Crystal  Functional  Remark  Result
the reaction NH3* → NH2* + H* on Mo(321)  harmonic transition-state theory on rev-vdW-DF2  this method missed its lab check on barriers  log10 k_fwd (s⁻¹) at 200 °C 6.8; log10 k_fwd (s⁻¹) at 300 °C 7.7; log10 k_fwd (s⁻¹) at 400 °C 8.4; log10 of the reverse rate coefficient in s⁻¹ per surface site at 300 °C, for unit coverages of the reacting species -3.9; base-10 logarithm of the reactive sticking coefficient at 300 °C 0.0
*CH₃C(C)C(C)CH₂ + *O → *CH₂C(C)C(C)CH₂ + *OH on Ru(10-15)  harmonic transition-state theory on rev-vdW-DF2  this method missed its lab check on barriers  200 °C forward rate constant per site at unit coverages, log10(k/s⁻¹) -0.8; 300 °C forward rate constant per site at unit coverages, log10(k/s⁻¹) 1.5; 400 °C forward rate constant per site at unit coverages, log10(k/s⁻¹) 3.2; log10 of the reverse rate coefficient in s⁻¹ per surface site at 300 °C, for unit coverages of the reacting species 3.2